DFT results

C$_{18}$H$_{16}$CoN$_{14}$O$_2$ (P$\bar{1}$, No. 2); r²SCAN+rVV10; conduction-band effective mass at 29° from [1$\bar{1}$1] 37 m₀
In$_5$GaSn (Imma, No. 74); DFT-r2SCAN; E$_f$ 0.08 eV/atom
Ca2AgZn2 (C2/c); DFT-r2SCAN (remark: metallic, and in good metals electrons carry most of the heat); bulk/shear modulus ratio 3.00; longitudinal sound velocity v$_L$ 3.72 km s⁻¹; speed of sound (transverse waves) 1.79 km s⁻¹; v$_m$ 2.01 km s⁻¹; Debye temperature θ$_D$ 210 K; minimum lattice thermal conductivity κ$_{min}$ 0.50 W/(m K)
BaAg2SiTe2Se2 (C2); r²SCAN+rVV10; hole effective mass at 8 degrees from the direction perpendicular to the ab plane 0.23 m₀; hole effective mass along [010] 0.29 m₀; m$_h$ at 8° to [100] 0.63 m₀
Sr$_3$SeF$_3$ (R$\bar{3}$, No. 148); DFT-r2SCAN; hole effective mass in the ab plane 3.3 m₀; hole effective mass along c 6.2 m₀
CsPaF$_6$ (R$\bar{3}$, No. 148); DFT-r2SCAN; hull distance 35 meV/atom; E$_{coh}$ per atom 5.41 eV/atom; volumetric mass density 5.14 g/cm3; formation energy E$_f$ calculated with spin–orbit coupling (SOC) -3.884 eV/atom
TlCrGe2Br8 (P-3); r²SCAN+U+rVV10 shifted to the HSE06 gap; theoretical offset of the absorption onset above the band gap 0.22 eV; optical absorption edge at 10 μm⁻¹ (direct transitions only) 3.65 eV; 589 nm absorption coefficient due to k-conserving transitions 0.00 per μm; ideal solar conversion efficiency of a 0.5 micron thick PV cell without phonon-assisted absorption 9.5 %
K$_2$TiSi$_6$O$_{15}$ (Cc, No. 9); r²SCAN shifted to the HSE06 gap; refractive index at 589 nm in a direction 16° from the a axis 1.60; index of refraction along b at a wavelength of 589 nm 1.61; refractive index at 589 nm at 33° to the c axis 1.62; vs measured: K2TiSi6O15 (davanite, P-1): refractive index = 1.668 (at 589 nm, greatest principal value)